Simulation summary

| crystal | functional | remark | result |
|---|---|---|---|
| LiF(100) [Fm-3m] on Al2O3(100) [C2/m] | r2SCAN+rVV10 | - | work of separation 1.41 J/m²; shortest distance across 1.97 Å; interface dipole -1.40 eV |
| In0.75Ga0.25As0.875Sb0.125/GaSb grown on AlP0.0625Sb0.9375(001) | HSE06 with spin–orbit coupling | - | electron barrier from the first layer into the second 0.845 eV; hole barrier from the first layer into the second -0.382 eV; calculated first layer's gap 0.104 eV; calculated second layer's gap 0.568 eV |
| AlN(11-20) [P6_3mc] contacted by RuAl(110) [Pm-3m], lattice match 2 | r2SCAN+rVV10 with HSE06 band edges | this method failed a lab check: a barrier's change between two metals on one substrate | electron barrier 3.02 eV; hole barrier 2.62 eV |
| AlInP2(100) [P-4m2] [zincblende (110)]/Ca2SnO4(010) [Pbam] interface, lattice match 3 | r2SCAN+rVV10 with HSE06 band edges | - | valence offset (film less substrate) 2.37 eV; conduction offset (film less substrate) 0.0862 eV |